Calculated properties

a collision-limit estimate on r2SCAN-D4//PBE0-D3(BJ) predicts that the gas-phase reaction GeF3 → GeF2 + F (remark: not checked against measurements) has an upper-bound log10 k(p→∞) at 200 °C, with k in s⁻¹ of -16.4, an upper-bound log10 k(p→∞) at 300 °C, with k in s⁻¹ of -10.6 and an upper-bound log10 k(p→∞) at 400 °C, with k in s⁻¹ of -6.6. a collision-limit estimate on ωB97M-V//PBE0-D3(BJ) gives the gas-phase reaction CoCl2(PH3) → CoCl2 + PH3 (remark: not checked against measurements) an upper-bound log10 k(p→∞) at 200 °C, with k in s⁻¹ of 9.4, an upper-bound log10 k(p→∞) at 300 °C, with k in s⁻¹ of 10.5 and an upper-bound log10 k(p→∞) at 400 °C, with k in s⁻¹ of 11.3. a collision-limit estimate on CCSD(T)//PBE0-D3(BJ) gives the gas-phase reaction MoO2Cl2(py) → MoO2Cl2 + pyridine (py: pyridine) (remark: not checked against measurements) an upper-bound log10 k(p→∞) at 200 °C, with k in s⁻¹ of 9.6, an upper-bound log10 k(p→∞) at 300 °C, with k in s⁻¹ of 11.2 and an upper-bound log10 k(p→∞) at 400 °C, with k in s⁻¹ of 12.3. a collision-limit estimate on ωB97M(2)//PBE0-D3(BJ) gives the gas-phase reaction ZnHBr → ZnBr + H (remark: not checked against measurements) an upper-bound log10 k(p→∞) at 200 °C, with k in s⁻¹ of -19.9, an upper-bound log10 k(p→∞) at 300 °C, with k in s⁻¹ of -13.6 and an upper-bound log10 k(p→∞) at 400 °C, with k in s⁻¹ of -9.1. a collision-limit estimate on ωB97M-V//PBE0-D3(BJ) predicts that the gas-phase reaction Pb(OH)2 → Pb(OH) + OH (remark: not checked against measurements) has an upper-bound log10 k(p→∞) at 200 °C, with k in s⁻¹ of -18.6, an upper-bound log10 k(p→∞) at 300 °C, with k in s⁻¹ of -12.3 and an upper-bound log10 k(p→∞) at 400 °C, with k in s⁻¹ of -7.9. a collision-limit estimate on PBE0-D3(BJ) predicts that the gas-phase reaction Li(OiPr) → Li + OiPr (remark: not checked against measurements) has an upper-bound log10 k(p→∞) at 200 °C, with k in s⁻¹ of -22.7, an upper-bound log10 k(p→∞) at 300 °C, with k in s⁻¹ of -15.9 and an upper-bound log10 k(p→∞) at 400 °C, with k in s⁻¹ of -11.1. a collision-limit estimate on r2SCAN-D4//PBE0-D3(BJ) gives the gas-phase reaction SeH(NMe2) → SeH + NMe2 (remark: not checked against measurements) an upper-bound log10 k(p→∞) at 200 °C, with k in s⁻¹ of -1.7, an upper-bound log10 k(p→∞) at 300 °C, with k in s⁻¹ of 1.7 and an upper-bound log10 k(p→∞) at 400 °C, with k in s⁻¹ of 4.2. a collision-limit estimate on ωB97M(2)//PBE0-D3(BJ) gives the gas-phase reaction Ir(dmap)3 → Ir(dmap)2 + dmap (dmap: 1-dimethylamino-2-propoxo) (remark: not checked against measurements; the functionals disagree widely) an upper-bound log10 k(p→∞) at 200 °C, with k in s⁻¹ of -4.3, an upper-bound log10 k(p→∞) at 300 °C, with k in s⁻¹ of 0.4 and an upper-bound log10 k(p→∞) at 400 °C, with k in s⁻¹ of 3.7. a collision-limit estimate on PBE0-D3(BJ) gives the gas-phase reaction SiH2I2 → SiH2I + I (remark: not checked against measurements) an upper-bound log10 k(p→∞) at 200 °C, with k in s⁻¹ of -15.4, an upper-bound log10 k(p→∞) at 300 °C, with k in s⁻¹ of -9.8 and an upper-bound log10 k(p→∞) at 400 °C, with k in s⁻¹ of -5.8. a collision-limit estimate on r2SCAN-D4//PBE0-D3(BJ) predicts that the gas-phase reaction Fe(acac)3 → Fe(acac)2 + acac (acac: acetylacetonato) (remark: not checked against measurements; a ground state's spin is unsure) has an upper-bound log10 k(p→∞) at 200 °C, with k in s⁻¹ of -5.5, an upper-bound log10 k(p→∞) at 300 °C, with k in s⁻¹ of -1.0 and an upper-bound log10 k(p→∞) at 400 °C, with k in s⁻¹ of 2.2. a collision-limit estimate on ωB97M-V//PBE0-D3(BJ) predicts that the gas-phase reaction ReCl6 → ReCl5 + Cl (remark: not checked against measurements; spin-orbit coupling is treated only roughly) has an upper-bound log10 k(p→∞) at 200 °C, with k in s⁻¹ of 6.9, an upper-bound log10 k(p→∞) at 300 °C, with k in s⁻¹ of 8.7 and an upper-bound log10 k(p→∞) at 400 °C, with k in s⁻¹ of 9.9. a collision-limit estimate on CCSD(T)//PBE0-D3(BJ) gives the gas-phase reaction Mo(nPr)F5 → MoF5 + nPr (remark: not checked against measurements) an upper-bound log10 k(p→∞) at 200 °C, with k in s⁻¹ of 7.5, an upper-bound log10 k(p→∞) at 300 °C, with k in s⁻¹ of 9.8 and an upper-bound log10 k(p→∞) at 400 °C, with k in s⁻¹ of 11.3.